Calculated properties

crystal & symmetry & system & theory & remark & result \\
\hline
silicon carbide & P6$_{3}$mc & cleavage on the (01-12) plane, 4H polytype, a corrugated cut whose sides interlock by 0.10 Å, with C outermost on one side and Si on the other & r²SCAN & - & traction at a rigid opening displacement of 0.15 Å 34.9 GPa; traction at a rigid opening displacement of 0.3 Å 55.8 GPa; traction at a rigid opening displacement of 0.45 Å 66.7 GPa; traction at a rigid opening displacement of 0.6 Å 70.6 GPa; traction at a rigid opening displacement of 0.65 Å 70.8 GPa; traction at a rigid opening displacement of 0.8 Å 68.6 GPa \\
tantalum nitride & P$\bar{6}$m2 & cleavage through a sheet of P on N sites in the (10-10) plane, WC structure type, 2.95 P/nm² = 1 per 4 primitive 2D cells, no net cell charge, interplanar spacing at the cut 1.70 Å, terminations N and Ta on the two faces & r²SCAN & r2SCAN probably overstates the clean faces' magnetism; the guest affects this cut only indirectly & traction at a rigid opening displacement of 0.25 Å 48.3 GPa; traction at a rigid opening displacement of 0.45 Å 59.2 GPa; traction at a rigid opening displacement of 0.51 Å 59.6 GPa; traction at a rigid opening displacement of 0.65 Å 57.2 GPa; traction at a rigid opening displacement of 0.9 Å 44.3 GPa; traction at a rigid opening displacement of 1.4 Å 15.9 GPa \\
Ni-Al compound Ni$_{2}$Al$_{3}$ & P$\bar{3}$m1 & cleavage on the (01-12) plane, Strukturbericht D5_13, fracture plane between atomic layers 1.83 Å apart, Ni+Al outermost on each half & r²SCAN & the indices depend on the axes' setting, which may be turned 180° about c from the usual one & traction at a rigid opening displacement of 0.15 Å 14.5 GPa; traction at a rigid opening displacement of 0.3 Å 23.0 GPa; traction at a rigid opening displacement of 0.45 Å 27.2 GPa; traction at a rigid opening displacement of 0.6 Å 28.3 GPa; traction at a rigid opening displacement of 0.8 Å 26.6 GPa; traction at a rigid opening displacement of 1.05 Å 22.6 GPa \\
aluminum nitride & F$\bar{4}$3m & cleavage on the (111) plane, cleaved between atomic layers 1.89 Å apart, one surface Al-terminated and the other N-terminated & r²SCAN & - & traction at a rigid opening displacement of 0.15 Å 32.5 GPa; traction at a rigid opening displacement of 0.3 Å 48.5 GPa; traction at a rigid opening displacement of 0.45 Å 54.7 GPa; traction at a rigid opening displacement of 0.6 Å 55.9 GPa; traction at a rigid opening displacement of 0.8 Å 53.3 GPa; traction at a rigid opening displacement of 1.05 Å 46.6 GPa \\
cobalt & P6$_{3}$/mmc & cleavage on the (11-20) plane, cut across the 1.23 Å interlayer gap & GGA-PBEsol & - & traction at a rigid opening displacement of 1.05 Å 29.1 GPa; traction at a rigid opening displacement of 1.4 Å 22.2 GPa; traction at a rigid opening displacement of 1.9 Å 13.9 GPa; traction at a rigid opening displacement of 2.6 Å 6.05 GPa; traction at a rigid opening displacement of 3.6 Å 1.42 GPa \\